Simulation summary

We ran DFT-LDA on Sn₂Ge₂SSe₃ [Pm] (remark: without LO-TO splitting) and found that its highest-frequency Γ mode without LO–TO splitting is 241 cm⁻¹.